Q: What does DFT (r2SCAN) give for K2ThF6 [P-62m]?
A: The largest thickness-shear coupling k² is 6.4 %, the maximum e<sub>31</sub>,f is 0.38 C/m² and the max. energy harvesting FoM is 2.8 GPa.

Q: What does DFT (r2SCAN) give for CdZn<sub>4</sub>Se<sub>5</sub> [R3m]?
A: The largest thickness-shear coupling k² is 0.1 %, the maximum e<sub>31</sub>,f is 0.06 C/m² and the max. energy harvesting FoM is 0.04 GPa.